Simulation summary

When monoclinic Cu₂SiS₃ is calculated with DFT-r2SCAN, the density is 4.00 g/cm³, the energy above competing phases is 6 meV/atom and the cohesive energy is 4.10 eV/atom. In the lab, it shows a density of 3.63 g/cm³ (low-temperature).